Computed values

1. the transition state of the gas-phase reaction RuO4 + SiH3OH → RuO3(OSiH3)(OH), singlet path; second reactant: a molecular model of a lone silanol, in its smallest model; surface modeled: silica: ωB97X-D3(BJ) H-O distance (breaking bond) 1.32 Å, H-O Mayer bond order (breaking bond) 0.31, Ru-O distance (forming bond) 2.18 Å, Ru-O Mayer bond order (forming bond) 0.54, H-O distance (forming bond) 1.12 Å, H-O Mayer bond order (forming bond) 0.62
2. Ru(C₂H₅)(a) → Ru(C₂H₄)(a) + H(a) on the Ru(101̄5) facet: rev-vdW-DF2 (remark: the barrier may be too low, as DFT didn't follow the whole path) C-H distance in the transition state (breaking bond) 1.52 Å, magnitude of the transition state's imaginary frequency (rigid slab) 825 cm-1, net Bader charge on the adsorbate in the transition state 0.01 e, zero-point correction to the forward barrier -0.07 eV
3. clean Pt(111), HfCl4 adsorbed on a full inhibitor layer of acetylacetone (enol) (bound by Hacac → C5H7O2* + ½ H2; 2.4 per nm²), less one molecule per cell,, 1.67 nm² cell, gas at 10 Pa: transition-state theory on r2SCAN+rVV10 (remark: not checked against measurements; with estimated vibrations) log10 of the equilibrium fractional coverage by the intact molecule, ignoring reactions (250 °C) 0.0
4. stack of MoS2, MoS2 and WS2 (bottom to top) in AbA BcB CbC stacking, sites lettered from the bottom, anions in capitals, strained to a common lattice: optB86b-vdW (remark: not checked against measurements) lattice constant 3.164 Å, interlayer binding energy (per interface) 25.27 meV/Å², electrostatic potential step (vacuum above minus below) -25.4 mV, out-of-plane 2D polarization (positive upward) -0.225 pC/m
5. clean Mo(110), N atom (bonded to 2 C, and to 2 Mo of the surface) of intact adsorbed imidazole, coverage 0.89 per nm²: RPBE ΔSCF on r2SCAN+rVV10 geometries (remark: not checked against measurements) core-level N 1s binding-energy shift (relative to N bonded to 2 C in gaseous imidazole, after adding the adsorbate-free surface's work function) -1.32 eV
6. clean Cu(111), reaction benzotriazole → C6H4N3* + H* (by C-H scission), 0.88 nm² cell, gas at 10 Pa: transition-state theory on optB88-vdW//r2SCAN+rVV10 (remark: r2SCAN+rVV10 missed its lab check on sticking probabilities; assumes that the H is carried off; with estimated vibrations) log10 of the net rate per site in s⁻¹, ignoring competing reactions (150 °C) -3.5, log10 of the net rate per site in s⁻¹, ignoring competing reactions (250 °C) -2.9, log10 of the net rate per site in s⁻¹, ignoring competing reactions (350 °C) -2.5, log10 of the net rate per site in s⁻¹, ignoring competing reactions (450 °C) -2.1
7. the reaction Mo(NH)Br3* → MoBr3* + NH* on Mo/N-terminated β-Mo2N(001): harmonic transition-state theory on optB88-vdW//rev-vdW-DF2 (remark: the same calculation in rev-vdW-DF2 missed its lab check on barriers; the program warned about an electronic state; a reactant or product has no intact minimum) log10 of the forward rate constant in s⁻¹ (200 °C) 2.3, log10 of the forward rate constant in s⁻¹ (300 °C) 4.2, log10 of the forward rate constant in s⁻¹ (400 °C) 5.5
8. gas-phase reaction Mg(iPr-amd)2 + H2O → Mg(OH)(iPr-amd) + HiPr-amd, iPr-amd: N,N'-diisopropylacetamidinato: ωB97M(2)//PBE0-D3(BJ) (remark: not checked against measurements) reaction enthalpy at 298 K 59.3 kJ/mol